DFT results

r2SCAN+rVV10 predicts that Mg₅Pd₃ (4 1 1) (I4/mcm, #140) has a workfunction of 3.79 eV.

r2SCAN+rVV10 predicts that Hg₃Cd₈RuTe₁₂ (1 0 1̄) (P1, #1) has a specific surface energy of 0.34 J m⁻².

G0W0 from r2SCAN predicts that Pr₃Si₆N₁₁ (P4bm, #100) (atoms: as cut) (remark: 4f levels left out) has a computed G0W0 band gap of 4.69 eV.

r2SCAN predicts that Ag2CdGeS4 (Pmn21) has a net magnetic moment μ of 0.00 μ_B/atom.

r2SCAN predicts that Ga₂Se₅ (C2/m, #12) has an ε_elec from r2SCAN of 8.96.

r2SCAN+rVV10 gives Sc₃Rh₅B₂ (P4/mbm, #127) a formation energy per atom of -0.94 eV atom⁻¹.

r2SCAN gives HfTa₂C₂ (Immm, #71) a surface energy of the most stable facet and termination of 2.24 J m⁻² and a WF of the most easily formed facet in its most stable termination of 3.88 eV.

r2SCAN predicts that Ca₂₃CrSn₄O₃₂ (0 0 1) (P2/m, #10) has a specific surface energy of 0.76 J m⁻².

r2SCAN gives InIrO₄ (1 0 0) (P2/c, #13) a workfunction of 6.62 eV.

the study of adsorption in HSE06 (starting from r2SCAN's structures) gives PdSe (1 0 0) (P4₂/m, #84) (slab: large) a ΔE_S* (HSE06) of -0.10 eV.

the study of a defect in HSE06 (in r2SCAN+rVV10's lattice) gives Co on Cd's site in CdC2O2N2H6I2 (P-1) a defect acceptor ionization energy E_A − E_V calculated with HSE06 of 3.08 eV and a HSE06 ionization energy of the deepest defect level, measured from the nearer band edge of 0.97 eV.

r2SCAN gives Mn₂FeSi (F4̄3m, #216) a modulus of rigidity (G) of 100 GPa and an E-modulus of 241 GPa.

r2SCAN predicts that CaZrP2 (R-3m) has an equilibrium crystal shape (ECS) elongation of 1.05, an equilibrium crystal shape (ECS) flatness of 1, a fraction of the Wulff shape covered by the predominant {hkl} family of 100 %, a Wulff-averaged surface energy of 0.70 J m⁻², a formation energy at a particle size of 5 nm of -1.343 eV atom⁻¹ and a sphericity of the equilibrium crystal shape of 0.81.

r2SCAN+rVV10 predicts that Zr₄AsTe₅ (Cm, #8) has a bulk modulus B_0 of 56 GPa.

r2SCAN predicts that M′-NdTaO₄ has a D_calc of 8.13 g/cm^3 and a decomposition energy ΔE_d (compound minus competing phases) of -65 meV/atom.

PBEsol predicts that GdAuZn₂ (Cmcm, #63) has a volume per atom of 18.6 Å^3/atom.

r2SCAN predicts that Zr₄PTe₅ (C2/m, #12) has a modulus of rigidity (G) of 37 GPa and an E-modulus of 91 GPa.

r2SCAN+rVV10 gives AgIn3P2Se2 (P-4m2) a net magnetic moment μ of 0.00 μ_B/atom.

r2SCAN gives Fe₁₅GaGe₄ (1 0 0) (P4/mmm, #123) a specific surface energy of 2.10 J m⁻².

r2SCAN predicts that WPt (2 0 1) (P4/mmm, #123) has a specific surface energy of 2.66 J m⁻².

HSE06 predicts that Be₂SnGeP₄ (I4̄, #82) has a valence-band N_v*K* at the HSE06 level of 1.2, a hole mass m_h along the lowest-mass direction with the HSE06 hybrid functional of 0.39 m0, a m_h* in the heaviest direction (HSE06) of 0.43 m0, a min[E_VB1(k) − E_VB2(k)] for the top two valence bands near the VBM (HSE06) of 0.06 eV, an assured valence-band Fermi surface complexity factor N_v*K* from HSE06 of 1.2 and an assured DOS mass m_d* for holes from HSE06 of 0.46 m0.

r2SCAN+rVV10 predicts that Ag2GeS3 (Cmc21) has an equilibrium crystal shape (ECS) flatness of 1.347, a fraction of the Wulff shape covered by the predominant {hkl} family of 36 % and a Wulff-averaged surface energy of 0.41 J m⁻².

HSE06 gives RuP₃ (P1̄, #2) a net magnetic moment μ of 0.00 μ_B/atom.

r2SCAN+rVV10 predicts that LaLuO2 (R-3m) has a formation energy per atom of -3.20 eV atom⁻¹.

r2SCAN predicts that the neutral V_{O} defect in AlTaO₄ (Cmmm, #65) (O-rich) has an E_form of 5.87 eV.

r2SCAN+rVV10 gives NiTh₄S₃ (I4/mmm, #139) a D_calc of 9.55 g/cm^3, a decomposition energy ΔE_d (compound minus competing phases) of -23 meV/atom, an energy of cohesion of 6.62 eV atom⁻¹ and a DOS at E_F of 0.55 per eV per atom.

G0W0 with spin-orbit coupling gives Tl₂HfSe₃ (P2₁/m, #11) a computed E_gap of 1.24 eV.

RPBE gives Fe₇Ir (1 1 0) (Im3̄m, #229) an adsorption energy of atomic oxygen at the GGA-RPBE level of -0.83 eV, an adsorption energy of atomic carbon at the GGA-RPBE level of 1.28 eV and a RPBE adsorption energy of C relative to that of O of 2.114 eV.

r2SCAN+rVV10 gives Gd3InO (Pm-3m) a modulus of rigidity (G) of 51 GPa and an E-modulus of 128 GPa.

r2SCAN predicts that Hf₅TaN₃ (C2/m, #12) has a D_calc of 13.73 g/cm^3, a decomposition energy ΔE_d (compound minus competing phases) of 72 meV/atom, an energy of cohesion of 7.29 eV atom⁻¹ and a DOS at E_F of 0.32 per eV per atom.

r2SCAN predicts that Sr2TaO4 (I4/mmm) has a formation energy per atom of -3.06 eV atom⁻¹.

r2SCAN0 predicts that Ba₁₅Hf₁₆SnO₄₈ (R3m, #160) (non-spin-polarized) has a volume per atom of 14.4 Å^3/atom.